Simulation summary

When the gas-phase dissociative electron attachment e⁻ + TaCl2Br3 → TaClBr3⁻ + Cl is calculated with CCSD(T)//ωB97X-D3(BJ) (remark: not checked against measurements), the Eth (thermochemical, 0 K) is 1.46 eV.

We ran CCSD(T)//ωB97X-D3(BJ) on the gas-phase dissociative ionization e⁻ + Mg(OH)(OtBu) → Mg(OtBu)⁺ (rearranged) + OH + 2 e⁻ (remark: not checked against measurements) and found that its Eth (thermochemical, 0 K) is 11.78 eV.